Computed values

Formula; Space group; System; Method; Remark; Result
gaseous ScH(NEtMe)2; -; name: bis(ethylmethylamido)hydridoscandium; G0W0@ωB97X-D3(BJ)//ωB97X-D3(BJ); not checked against measurements; "IE of occupied level 7, numbered from the top with degenerate levels merged 12.6 eV; IE of occupied level 8, numbered from the top with degenerate levels merged 12.9 eV; IE of occupied level 9, numbered from the top with degenerate levels merged 13.4 eV; IE of occupied level 10, numbered from the top with degenerate levels merged 13.8 eV; IE of occupied level 11, numbered from the top with degenerate levels merged 14.4 eV; IE of occupied level 12, numbered from the top with degenerate levels merged 14.7 eV"
amorphous indium gallium zinc oxide with an atomic ratio of In:Ga:Zn = 4:1:1; -; In atom (bonded to 6 O at 2.10 to 2.44 Å), pristine, quenched model 6; r2SCAN; "such values missed their lab check, which had only other elements; a learned potential made the glass"; "¹¹⁵In quadrupolar coupling constant C_Q -121 MHz; quadrupolar asymmetry parameter ηQ 0.49"
BAs (F-43m) at a substitutional Be doping level of 5.7×10²⁰ cm⁻³ (B-site dopant fraction x = 1.56%); -; non-SOC calculation, ordered array of neutral impurities, host at its undoped r2SCAN lattice constants; r2SCAN; the same calculation in HSE06 missed its lab check; "optical effective mass of the valence-band holes 0.335 mₑ; unscreened free-carrier plasma energy 1.53 eV"
bare GaN(11-20) surface; -; neutral As atom on N's site, lateral cell area of 1.14 nm²; r²SCAN+rVV10; -; "Bader charge of the As atom in the top atomic layer -0.69 e; Bader charge of the As atom in the second atomic layer -0.96 e; Bader partial charge on arsenic in the 3rd atomic layer -1.05 e; q(As), Bader, 4th atomic layer -1.01 e; net Bader charge of the arsenic atom in the fifth atomic layer -1.02 e"
tantalum nitride (TaN); P-62m, no. 189; Ca in solid solution, element-rich limits at μi = μi(pure element) or where a vacancy formation energy reaches zero, other compounds neglected; r2SCAN; "this method missed its lab check; may not be converged with the cell's size; this route is in doubt"; "equilibrium activation energy Q for diffusion via Ta vacancies in the Ta-rich limit, measured from its lowest-energy site 7.02 eV; N-rich equilibrium activation enthalpy of diffusion via V_Ta, with its most stable site as the zero of energy 4.32 eV"
amorphous indium gallium zinc oxide with an atomic ratio of In:Ga:Zn = 2:1:3; -; "In atom (bonded to 6 O; 3.50 Å from the defect) at an O vacancy holding one H (charge -1; as H on metal; the missing O was bonded to 2 In and 2 Zn; nearest metals Zn at 1.5 Å, In at 1.7 Å, Zn at 2.1 Å, In at 2.5 Å and In at 3.5 Å)"; r2SCAN; "such values missed their lab check, which had only other elements; a learned potential made the glass; it may ionize in a larger cell; metals trap two of the electrons, and in HSE06 such forms are almost never as stable as charge +1"; "¹¹⁵In quadrupolar coupling constant C_Q 106 MHz; quadrupolar asymmetry parameter ηQ 0.58"
[Fe(C6H12NO4)(H2O)2]²⁺(aq); -; "distorted octahedral, sextet, ligand bound by 2 alcohol OH, 1 amine N and 1 carboxyl O, protonated at coordinated alcohol O ×2; ligand, in any protonation state: bicinate"; ωB97M-V/SMD//B3LYP-D4 with no outer waters; -; "highest occupied molecular orbital (HOMO) energy -10.312 eV; LUMO eigenvalue (state may have diffuse character) -1.900 eV; ΔE_solv (continuum model) -907.0 kJ/mol; dipole moment (origin at the center of mass) 16.39 D"
titanium carbide (TiC); Fm-3m, no. 225; phosphorus interstitial, P on the C site with the host atom pushed off it, p(P2) = 1 bar, assuming no compound formation; r2SCAN; "not checked against measurements; the lowest interstitial has a host atom off its site, which may take a high barrier to reach; in the undisturbed crystal it would dissolve less, bind to vacancies more strongly and perhaps move faster"; "base-10 logarithm of the solid solubility of phosphorus at 100 °C in atoms per matrix atom -48.3; base-10 logarithm of the solid solubility of phosphorus at 400 °C in atoms per matrix atom -28.5; base-10 logarithm of the solid solubility of phosphorus at 800 °C in atoms per matrix atom -19.3"
substitutional Sn on the W site in amorphous Ni55W45; -; site average; r2SCAN; "not checked against measurements; a learned potential made the glass; only 1 site gave a value"; energy of substitution with Sn and W chemical potentials taken from the bulk elements 0.53 eV
rutile TiO2; P42/mnm; Ni on Ti's site, charge +1, spin 1/2, about C1 symmetry, nucleus: Ti with 6 O at 1.82 to 2.24 Å, 2.24 Å from the atom with the most spin; r²SCAN on HSE06 geometries; "not checked against measurements; this charge is never the stable one; the ground state is unsure"; nuclear quadrupole coupling constant CQ of ⁴⁷Ti 21.3 MHz
excess Ta atom in non-crystalline W64B20N16; -; initially placed in the largest voids and relaxed, averaged over sites; PBEsol on r²SCAN geometries; "not checked against measurements; a learned potential made the glass"; solution energy relative to bulk Ta 0.27 eV
clean Au(111) surface after uptake of 20.6 F atoms/nm²; -; removal of one surface atom as AuF(g), A = 0.87 nm² per surface cell; r²SCAN+rVV10; "not checked against measurements; a rebuilt layer, which a real surface needn't reach; an upper bound"; energy of removal at the most favourable site found, using surface ligands where any are needed 3.23 eV